beta-Si3N4, Au_Si center, net spin moment: 1 μB for charge -2, 0 μB for charge -3 by DFT (r2SCAN) (remark: such energies were too low in their lab check) → vertical photoluminescence energy for electron capture at charge -2 1.35 eV, vertical optical transition energy for electron ionization at q = -3 3.21 eV, classical (Franck-Condon) emission energy for radiative hole capture at charge -3 1.78 eV, vertical optical ionization energy, hole to the valence band, initial charge state -2 3.64 eV
monoclinic HfO2, (H_i + N_i) complex, total magnetization (μB): 1 for q = +3, 0 for q = +2, metastable minimum for q = +2 by HISS (remark: the pair isn't bound at some charges; such values missed their lab check) → vertical photoluminescence energy for electron capture at charge +3 2.04 eV, vertical optical transition energy for electron ionization at q = +2 6.16 eV
zinc-blende SiGe in F-43m, #216, Co_Si center, ordered alloy, total magnetic moment 2 μB for q = -1 and 3 μB for q = -2 by HISS (remark: such values missed their lab check) → vertical photoluminescence energy for electron capture at charge -1 0.52 eV, vertical optical transition energy for electron ionization at q = -2 0.76 eV, classical (Franck-Condon) emission energy for radiative hole capture at charge -2 0.59 eV, vertical optical ionization energy, hole to the valence band, initial charge state -1 0.83 eV
diamond cubic Si in Fd-3m, #227, (Ga_Si + Pt_Si) complex, net spin moment: 0 μB for charge +1, 1 μB for charge 0 by HISS (remark: such values missed their lab check) → vertical photoluminescence energy for electron capture at charge +1 0.73 eV, vertical optical transition energy for electron ionization at q = 0 1.06 eV, classical (Franck-Condon) emission energy for radiative hole capture at charge 0 0.36 eV, vertical optical ionization energy, hole to the valence band, initial charge state +1 0.69 eV
4H-SiC in P63mc, O on C's site, on the hexagonal site of C, net spin 0 μB at charge +2 and 1 μB at charge +1 by DFT (r2SCAN) (remark: such energies were too low in their lab check) → vertical photoluminescence energy for electron capture at charge +2 0.51 eV, vertical optical transition energy for electron ionization at q = +1 1.56 eV, classical (Franck-Condon) emission energy for radiative hole capture at charge +1 1.05 eV, vertical optical ionization energy, hole to the valence band, initial charge state +2 2.10 eV
hexagonal La2O3 in P-3m1, #164, Mn_La center, net spin moment: 2 μB for charge +2, 3 μB for charge +1 by DFT (r2SCAN) (remark: one charge is never the lowest (negative U); such energies were too low in their lab check) → vertical photoluminescence energy for electron capture at charge +2 1.59 eV, vertical optical transition energy for electron ionization at q = +1 4.18 eV
alpha-quartz SiO2, N_i center, total magnetization (μB): 1 for q = -2, 0 for q = -3, metastable minimum for q = -2 by DD-r²SCAN (remark: one charge is never the lowest (negative U); an unsure charge correction; such values missed their lab check) → vertical photoluminescence energy for electron capture at charge -2 0.53 eV, vertical optical transition energy for electron ionization at q = -3 5.23 eV, classical (Franck-Condon) emission energy for radiative hole capture at charge -3 5.35 eV, vertical optical ionization energy, hole to the valence band, initial charge state -2 10.05 eV
wurtzite GaN, Na_Ga center, net spin moment: 1 μB for charge -1, 0 μB for charge -2 by DD-r²SCAN (remark: such values missed their lab check) → vertical photoluminescence energy for electron capture at charge -1 1.49 eV, vertical optical transition energy for electron ionization at q = -2 2.71 eV, classical (Franck-Condon) emission energy for radiative hole capture at charge -2 0.98 eV, vertical optical ionization energy, hole to the valence band, initial charge state -1 2.20 eV
wurtzite AlN in P63mc, #186, Cd_Al center, net spin moment: 2 μB for charge +1, 1 μB for charge 0 by hybrid DFT (HSE06) (remark: such energies were too low in their lab check) → vertical photoluminescence energy for electron capture at charge +1 4.72 eV, vertical optical ionization energy, hole to the valence band, initial charge state +1 0.88 eV
rutile TiO2, Ag_Ti center, net spin moment: 1 μB for charge -2, 0 μB for charge -3 by DFT (r2SCAN) (remark: depends on the cell's size; such energies were too low in their lab check) → vertical photoluminescence energy for electron capture at charge -2 0.42 eV, vertical optical transition energy for electron ionization at q = -3 1.70 eV
alpha-Al2O3 in R-3c, Fe on Al's site, net spin 4 μB at charge +1 and 5 μB at charge 0, in a metastable form at charge +1 by hybrid DFT (HSE06) (remark: such energies were too low in their lab check) → vertical photoluminescence energy for electron capture at charge +1 5.75 eV, vertical optical ionization energy, hole to the valence band, initial charge state +1 2.36 eV
HfZrO4 in Pc, Pt on Hf's site, net spin 0 μB at charge 0 and 1 μB at charge -1 by DFT (r2SCAN) (remark: the host also self-traps holes; such energies were too low in their lab check) → classical (Franck-Condon) emission energy for radiative hole capture at charge -1 0.77 eV, vertical optical ionization energy, hole to the valence band, initial charge state 0 3.78 eV
diamond (C), Va_C center, total magnetization (μB): 2 for q = 0, 3 for q = -1, metastable minimum for q = 0 by DFT (r2SCAN) (remark: such energies were too low in their lab check) → vertical photoluminescence energy for electron capture at charge 0 2.59 eV, vertical optical transition energy for electron ionization at q = -1 2.79 eV, classical (Franck-Condon) emission energy for radiative hole capture at charge -1 1.57 eV, vertical optical ionization energy, hole to the valence band, initial charge state 0 1.77 eV
monoclinic ZrO2 in P21/c, interstitial H, net spin 1 μB at charge 0 and 0 μB at charge -1, in a metastable form at charge 0 by DFT (r2SCAN) (remark: one charge is never the lowest (negative U); the host also self-traps holes; such energies were too low in their lab check) → classical (Franck-Condon) emission energy for radiative hole capture at charge -1 0.47 eV, vertical optical ionization energy, hole to the valence band, initial charge state 0 3.74 eV
diamond-cubic Ge in Fd-3m, #227, interstitial vanadium atom, net spin moment: 3 μB for charge +2, 4 μB for charge +1 by hybrid DFT (HSE06) (remark: such energies were too low in their lab check) → vertical photoluminescence energy for electron capture at charge +2 0.46 eV, vertical optical transition energy for electron ionization at q = +1 0.50 eV, classical (Franck-Condon) emission energy for radiative hole capture at charge +1 0.30 eV, vertical optical ionization energy, hole to the valence band, initial charge state +2 0.33 eV
zinc-blende InP in F-43m, #216, Ir_In center, net spin moment: 0 μB for charge +2, 1 μB for charge +1 by HISS (remark: such values missed their lab check) → vertical photoluminescence energy for electron capture at charge +2 1.16 eV, vertical optical transition energy for electron ionization at q = +1 1.59 eV, classical (Franck-Condon) emission energy for radiative hole capture at charge +1 0.14 eV, vertical optical ionization energy, hole to the valence band, initial charge state +2 0.57 eV